Calculated properties

Formula; Symmetry; Theory; Enthalpy of formation [eV per atom]; measured
RePoS; F-43m; r2SCAN meta-GGA; -0.33; -
WO3; R3c; DFT-LDA; -2.46; WO3 (P21/c): formation enthalpy -201.45 kcal/mol (298 K, yellow form)